Mg$_3$HfZr$_2$N$_6$ in C2/m
functional: DFT (r2SCAN)
remark: without LO-TO splitting
highest phonon wavenumber at q = 0 (without LO–TO splitting): 655 cm^-1

Mg$_5$CdO$_6$ in C2/m
functional: DFT (r2SCAN)
remark: without LO-TO splitting
highest phonon wavenumber at q = 0 (without LO–TO splitting): 589 cm^-1

VO$_2$F (vanadium dioxyfluoride) in Pnma
functional: r²SCAN+rVV10
remark: without LO-TO splitting
highest phonon wavenumber at q = 0 (without LO–TO splitting): 1052 cm^-1

Ba$_3$PtO$_5$ in P4/mbm
functional: DFT (r2SCAN)
remark: has imaginary modes; without LO-TO splitting
highest phonon wavenumber at q = 0 (without LO–TO splitting): 666 cm^-1